{"compound": "ZnInAlTe4", "space_group": "I-4, no. 82", "method": "r2SCAN+rVV10", "specific heat at constant volume at 298 K [J/g·K]": 0.232}